DFT results

1. Ni2P [Pnma], (210) surface: PET-MAD transition-state energy for splitting H2O by a learned potential, which relaxed the structures 0.83 eV, adsorption energy of whole H2O by a learned potential, which relaxed the structures -0.40 eV, energy of H2O's fragments side by side by a learned potential, which relaxed the structures 0.30 eV
2. (210)-oriented Ru2P surface [Pnma, orthorhombic]: PET-MAD transition-state energy for splitting H2O by a learned potential, which relaxed the structures 0.03 eV, adsorption energy of whole H2O by a learned potential, which relaxed the structures -0.68 eV, energy of H2O's fragments side by side by a learned potential, which relaxed the structures -0.18 eV
3. (111)-oriented IrGaSn surface [F-43m, cubic]: PET-MAD transition-state energy for splitting H2O by a learned potential, which relaxed the structures 0.20 eV, adsorption energy of whole H2O by a learned potential, which relaxed the structures -0.26 eV, energy of H2O's fragments side by side by a learned potential, which relaxed the structures -0.63 eV
4. (111)-oriented IrZnSn surface [F-43m, cubic]: PET-MAD transition-state energy for splitting H2O by a learned potential, which relaxed the structures 0.31 eV, adsorption energy of whole H2O by a learned potential, which relaxed the structures -0.34 eV, energy of H2O's fragments side by side by a learned potential, which relaxed the structures -0.43 eV